{"formula": "a-SiO2 (4.1 OH/nm²)", "case": "etch step (*O)2SiF2 + HCOOH(g) → (*O)SiF2(OCHO) + *OH (HCOOH breaking the Si-O back bond; once the site has reacted with 1 HF), Si site with initial bond lengths Si-F 1.57, 1.58 Å and Si-O 1.60, 1.61 Å, breaking the 1.61 Å bond, 1.45 nm² cell", "xc": "r²SCAN+rVV10", "remark": "one patch of a glass that a learned potential made; one site of one small amorphous model; the surface is metastable, as it has a lower form; charges from the smooth valence density", "Bader charge of the reacting Si atom at the transition state [e]": 3.27, "Bader charge of the reacting H atom at the transition state [e]": 0.70}
{"formula": "a-Si3N4 slab terminated by NH2 (4.3 nm⁻²) and NH (4.3 nm⁻²)", "case": "reaction [C2F3O2]* + MoO2Cl2 → Cl* + [C2F3O2]MoO2Cl at a full inhibitor layer of CF3COOH (bound by CF3COOH + NH2* → C2O2F3* + NH3; 3.4 per nm²), simulation cell cross-section 1.16 nm²", "xc": "r²SCAN+rVV10", "remark": "one patch of a glass that a learned potential made; the slab has a lower form", "Bader charge of the reacting Si atom at the transition state [e]": 3.07, "Bader charge of the reacting O atom at the transition state [e]": -1.31, "Bader charge of the reacting Mo atom at the transition state [e]": 2.53, "Bader charge of the reacting Cl atom at the transition state [e]": -0.60}